Calculated properties

Crystal & Symmetry & Theory & Remark & Result \\
\hline
tetragonal La$_{4}$ZrAs$_{5}$ & I4, tetragonal & r²SCAN+rVV10 & - & second-order elastic constant C$_{16}$ -22.7 GPa \\
hexagonal Sc$_{3}$FeAl$_{3}$Si$_{2}$ & P$\bar{6}$2m, hexagonal & r2SCAN meta-GGA & - & second-order elastic constant C$_{11}$ 207 GPa; second-order elastic constant C$_{12}$ 43.6 GPa; second-order elastic constant C$_{13}$ 66.6 GPa; second-order elastic constant C$_{33}$ 202 GPa; second-order elastic constant C$_{44}$ 107 GPa \\
tetragonal Eu$_{5}$Si$_{3}$H & I422, tetragonal & r2SCAN meta-GGA & - & second-order elastic constant C$_{11}$ 91.5 GPa; second-order elastic constant C$_{12}$ 19.6 GPa; second-order elastic constant C$_{13}$ 28.2 GPa; second-order elastic constant C$_{33}$ 59.2 GPa; second-order elastic constant C$_{44}$ 32.8 GPa; second-order elastic constant C$_{66}$ 31.5 GPa \\
orthorhombic La$_{4}$Ni$_{3}$Cu & Pmm2, orthorhombic & r2SCAN meta-GGA & - & second-order elastic constant C$_{44}$ 17.9 GPa; second-order elastic constant C$_{55}$ 10.3 GPa; second-order elastic constant C$_{66}$ 10.3 GPa \\
monoclinic Sr$_{2}$LaIrO$_{6}$ & C2/m, monoclinic & r2SCAN meta-GGA & - & second-order elastic constant C$_{44}$ 55.4 GPa; second-order elastic constant C$_{55}$ 65.6 GPa; second-order elastic constant C$_{66}$ 12.5 GPa; second-order elastic constant C$_{15}$ 17.4 GPa; second-order elastic constant C$_{25}$ -23.8 GPa; second-order elastic constant C$_{35}$ -19.7 GPa \\
orthorhombic CoRh$_{2}$TeO$_{8}$ & Cmmm, orthorhombic & r²SCAN+U & - & second-order elastic constant C$_{11}$ 371 GPa; second-order elastic constant C$_{12}$ 6.8 GPa; second-order elastic constant C$_{13}$ 151 GPa; second-order elastic constant C$_{22}$ 474 GPa; second-order elastic constant C$_{23}$ 106 GPa; second-order elastic constant C$_{33}$ 457 GPa \\
orthorhombic NiTiS$_{2}$ & Pnma, orthorhombic & r2SCAN meta-GGA & - & second-order elastic constant C$_{44}$ 69.3 GPa; second-order elastic constant C$_{55}$ 74.3 GPa; second-order elastic constant C$_{66}$ 66.2 GPa \\
rhombohedral CaCu$_{2}$Al & R$\bar{3}$m, rhombohedral & r2SCAN meta-GGA & - & second-order elastic constant C$_{11}$ 167 GPa; second-order elastic constant C$_{12}$ 51.2 GPa; second-order elastic constant C$_{13}$ 18.0 GPa; second-order elastic constant C$_{33}$ 90.3 GPa; second-order elastic constant C$_{44}$ 16.8 GPa; second-order elastic constant C$_{14}$ -0.2 GPa \\
orthorhombic NiPd$_{6}$Zn$_{2}$ & Fmmm, orthorhombic & r2SCAN meta-GGA & - & second-order elastic constant C$_{44}$ 87.8 GPa; second-order elastic constant C$_{55}$ 60.2 GPa; second-order elastic constant C$_{66}$ 92.1 GPa \\
orthorhombic NO$_{3}$Br (bromine mononitrate) & P2$_{1}$2$_{1}$2$_{1}$, orthorhombic & r²SCAN+rVV10 & - & second-order elastic constant C$_{44}$ 3.3 GPa; second-order elastic constant C$_{55}$ 3.8 GPa; second-order elastic constant C$_{66}$ 12.0 GPa \\
monoclinic Tb$_{3}$NTe$_{3}$ & P2$_{1}$/c, monoclinic & r²SCAN+rVV10 & - & second-order elastic constant C$_{11}$ 95.6 GPa; second-order elastic constant C$_{12}$ 28.9 GPa; second-order elastic constant C$_{13}$ 48.7 GPa; second-order elastic constant C$_{22}$ 88.7 GPa; second-order elastic constant C$_{23}$ 41.2 GPa; second-order elastic constant C$_{33}$ 77.0 GPa \\
monoclinic Pu(SeO$_{3}$)$_{2}$ (plutonium(IV) selenite) & P2$_{1}$/c, monoclinic & r2SCAN meta-GGA & - & second-order elastic constant C$_{46}$ 8.5 GPa \\
tetragonal CaNiGe & P4/nmm, tetragonal & r2SCAN meta-GGA & - & second-order elastic constant C$_{11}$ 139 GPa; second-order elastic constant C$_{12}$ 26.4 GPa; second-order elastic constant C$_{13}$ 44.8 GPa; second-order elastic constant C$_{33}$ 91.9 GPa; second-order elastic constant C$_{44}$ 35.2 GPa; second-order elastic constant C$_{66}$ 39.1 GPa \\
orthorhombic BaLaAuSeS$_{2}$ & Cmcm, orthorhombic & r²SCAN+rVV10 & elastically unstable & second-order elastic constant C$_{11}$ 111 GPa; second-order elastic constant C$_{12}$ 41.0 GPa; second-order elastic constant C$_{13}$ 20.3 GPa; second-order elastic constant C$_{22}$ 68.4 GPa; second-order elastic constant C$_{23}$ 27.6 GPa; second-order elastic constant C$_{33}$ 88.4 GPa \\
monoclinic Mg$_{2}$AuGa & P2$_{1}$/m, monoclinic & r2SCAN meta-GGA & - & second-order elastic constant C$_{11}$ 131 GPa; second-order elastic constant C$_{12}$ 55.7 GPa; second-order elastic constant C$_{13}$ 50.8 GPa; second-order elastic constant C$_{22}$ 145 GPa; second-order elastic constant C$_{23}$ 43.7 GPa; second-order elastic constant C$_{33}$ 73.3 GPa \\
Heusler Pd2MnAl & Fm-3m & r2SCAN meta-GGA & - & second-order elastic constant C$_{11}$ 172 GPa; second-order elastic constant C$_{12}$ 146 GPa; second-order elastic constant C$_{44}$ 84.0 GPa \\